1. a-InGaZnO (In:Ga:Zn = 1:3:2), O atom (neighbours Ga at 1.82 Å (which has 4 O), Ga at 1.83 Å (4 O), Zn at 2.06 Å (4 O); 3.9 Å from the defect) at an O vacancy (charge 0; the missing O was bonded to 1 In, 1 Ga and 1 Zn; nearest metals Zn at 1.7 Å, In at 2.0 Å, Ga at 2.6 Å, Zn at 3.2 Å and Ga at 3.6 Å): LAK on r²SCAN geometries (remark: such values missed their lab check; a learned potential made the glass) C_Q (e²qQ/h) of ¹⁷O 4.13 MHz, η (EFG) 0.71
2. rhombohedral Pd15P2 (palladium phosphide) (R-3, rhombohedral), DFT-r2SCAN optimised crystal structure: r²SCAN + Boltzmann transport with a constant mean free path (remark: not checked against measurements) three-axis-averaged transverse orbital Δρ/ρ(0) at Bℓ = 100 T nm (ℓ the mean free path) 4.2 %, three-axis-averaged transverse orbital Δρ/ρ(0) at Bℓ = 1000 T nm (ℓ the mean free path) 86 %, longitudinal orbital MR (three-axis average, field × mean free path = 100 T nm) 2.4 %, longitudinal orbital MR (three-axis average, field × mean free path = 1000 T nm) 36 %
3. free pair of neutral selenium and zirconium atoms, energies in the center-of-mass system, classical scattering by the repulsive branch of the lowest state identified: scalar-relativistic r²SCAN (remark: not checked against measurements) elastic momentum-transfer cross section Qm at 100 eV 4.66 Å², elastic momentum-transfer cross section Qm at 300 eV 2.86 Å², elastic momentum-transfer cross section Qm at 1000 eV 1.50 Å², elastic momentum-transfer cross section Qm at 3000 eV 0.802 Å²
4. an isolated pair of neutral N and Tc atoms, lowest electronic state found, spin-unrestricted: scalar-relativistic r²SCAN net number of unpaired spins at a separation of 0.45 Å 0.00, net number of unpaired spins at a separation of 0.5 Å 0.00, net number of unpaired spins at a separation of 0.6 Å 0.00, net number of unpaired spins at a separation of 0.7 Å 0.00, net number of unpaired spins at a separation of 0.8 Å 0.00, net number of unpaired spins at a separation of 0.9 Å 0.00
5. ZrO2:Sc (Pca2₁, 6.25% cation-site substitution, 1.56% of O sites vacant for charge balance), Zr30Sc2O63 SQS supercell, one configuration, matched to the polar phase's (001) plane at -1% biaxial strain, own lowest-energy orientation: HSE06 on r²SCAN+rVV10 geometries (remark: not checked against measurements) calculated band gap (counting any defect levels) 4.9 eV
6. isolated AlN(10-10) slab of 6 cation planes built from the P6_3mc wurtzite phase, no adsorbates: r²SCAN+rVV10 (remark: not checked against measurements) cation interlayer distance d_1,2, counted from the surface and averaged over the two sides of the slab 2.614 Å, cation interlayer distance d_2,3, counted from the surface and averaged over the two sides of the slab 2.675 Å, cation interlayer distance d_3,4, counted from the surface and averaged over the two sides of the slab 2.682 Å
7. α-cristobalite SiO2(101) with 4.9 single silanols per nm², Si atom (in C2H7O2Si; bonded to O and 2 C, and to O of the surface) of the adsorbed product of the step O-SiMe2(NMe2)* + H2O2 → O-SiMe2(OOH)* + HNMe2 (earlier: SiMe2(NMe2)2 binds at O-H and loses NMe2 as HNMe2), coverage 0.61 per nm²: PBEsol ΔSCF on r²SCAN+rVV10 geometries (remark: its lab check passed, but had no case like this; the product may have lower forms) Si 2p3/2 core-electron binding energy (CEBE) from the adsorbate-free substrate's vacuum level on a scale anchored to one measured line 107.16 eV, XPS chemical shift of Si 2p3/2 from the substrate component -1.24 eV
8. TiN(100) (clean surface), inhibitor layer of (diethylamino)trimethylsilane (bound by SiMe3(NEt2) → SiC7H18N* + ½ H2), A = 1.78 nm² per cell: optB88-vdW//r²SCAN+rVV10 (remark: r2SCAN+rVV10 missed its lab check on layers' densities and losses; this layer may not form) reaction energy per added molecule from 0 to 0.6 per nm² -0.64 eV, reaction energy per added molecule from 0.6 to 1.1 per nm² -0.65 eV, reaction energy per added molecule from 1.1 to 1.7 per nm² -0.90 eV, reaction energy per added molecule from 1.7 to 2.2 per nm² -0.23 eV